Computed values

With GGA-PBE, we obtain for KCa4AsO3 [P-6m2, No. 187] (-2% biaxial strain in the (10-10) plane) a CBM effective mass of 0.40 m_e.
Calculations on ZrTi3O8 [P-4m2, No. 115] (at 8 GPa) with SevenNet-0 (machine-learned potential) yield a cell volume per atom of 12 Å³ per atom.
Calculations on CdMnTe2 [R3m, No. 160] with GGA-PBE (remark: not the ground state) yield a net magnetization of 1.2 Bohr magnetons per atom.
With GW (G0W0@PBE), we obtain for Al3P2As [P3m1, No. 156] (-1% uniaxial strain along [0001]) a theoretical band gap of 2.0 eV.